Simulation summary

tetragonal Cu$_2$CdSiSe$_4$ in I-4
functional: PET-OMAD-S (machine-learned potential)
V/N: 22 Å³ per atom

KCo2Hg9 in P6/mmm, +2% uniaxial strain along [1-100]
functional: DFT (PBE)
DOS near E$_F$ (about ±0.4 eV): 0.730 states/eV per atom
electron spin polarization in an energy window around E$_F$: -47.12 %
largest local spin magnetic moment μ$_{spin}$: 1.311 μB
E$_{strain}$: 0.724 meV per atom
uniaxial tensile stress (negative in compression): 0.436 GPa

tetragonal MoNb in P4/mmm
functional: PET-OMat-S (machine-learned potential)
V/N: 17 Å³ per atom

cubic Ca$_3$AsSb in Pm-3m, ε_[110] = +2.4%, uniaxial
functional: DFT (PBEsol)
lowest zone-centre optic mode frequency (negative when imaginary): -67.58 cm^-1